DFT results

Calculations on RhCo (P-6m2) with PBEsol yield a magnetic moment of 1.22 μB per atom.
With r²SCAN, we obtain for rhombohedral CoFe (R-3m) a magnetic moment of 2.24 μB per atom. Experiment gives CoFe (ordered CsCl type, Pm-3m) a saturation moment per atom of 2.5 μB (298 K, atomically ordered, approximate value).
Calculations on rhombohedral Ta4OsFe2Ir (R-3m) (-3.6% uniaxial strain along [0001]) with PBE yield a magnetic moment of 0.45 μB per atom.
Calculations on rhombohedral ScSbCo2O6 (R3) with PBE+U yield a magnetic moment of 0.00 μB per atom.